First-principles data

Cd2HgZnTe4 (space group Pmm2, No. 25), neutral Cd vacancy, calculated in a cell of 32 atoms by HSE06 -> calculated largest spacing between adjacent energy levels near the Fermi level 1.113 eV
Pd5Au (space group P4/mmm) by PBEsol+DMFT -> highest long-lived on-site d-electron moment in the paramagnetic (PM) phase 0.154 μB, maximum equal-time d-shell moment 0.740 μB, quasiparticle mass renormalization 1.269
H2InCl5 (space group P1, No. 1) by rev-vdW-DF2 -> directionally averaged hole effective mass (harmonic mean) 1.750 m0
NbSi4C5 (space group P3m1, No. 156), neutral Li interstitial, 70-atom host supercell, chemical potentials taken from the elemental phases by MS1 (remark: doubtful: it includes the strain energy of another functional's geometry) -> E_f 0.56 eV
MgZn5SeTe5 (space group P3m1), neutral Te vacancy (site 5 of 5), 36-atom cell by HSE06 -> calculated largest spacing between adjacent energy levels near the Fermi level 1.966 eV, calculated energy separation between the highest filled and lowest empty states 1.966 eV
V3Co (space group Pm-3n), Pt substituting for Co, 1 in 8 by HSE06 -> energy of substitution -1.68 eV
Ti2PtNiCu2Al2 (space group P-4m2), neutral Ti-on-Ni antisite, 32-atom cell, from the pure elements by PBEsol -> E_f 2.04 eV
Mg4Au2Sn (space group R-3m, No. 166), (0001)-oriented surface, 7.7 Å thick film by HSE06 -> calculated bandgap energy 0.00 eV
IrRh3 (space group Pm-3m) by r²SCAN+SOC -> volume per atom 13.8 Å³ per atom
Sc3BiTe2, slab model of the (001) surface, thickness t ≈ 12 Å (ordered-cell indices) by PBEsol -> lattice parameter a 4.139 Å, cell length b 5.845 Å, average nearest-neighbor distance 2.880 Å, out-of-plane distance between the outermost atoms 10.74 Å
KNaLi2S2 (space group P4mm, No. 99), neutral antisite K on the Na sublattice, 24-atom host supercell, chemical potentials taken from the elemental phases by AM05 (remark: doubtful: it includes the strain energy of another functional's geometry) -> E_f -0.23 eV
ZrTaV2Ge2 (space group P4mm, No. 99) by r²SCAN+SOC -> DOS within ~0.4 eV of EF 0.441 states/eV per atom